Computed values

When HgSn3SbAs (P21/m) is calculated with r²SCAN+rVV10, the magnetic moment is 0.00 μB per atom.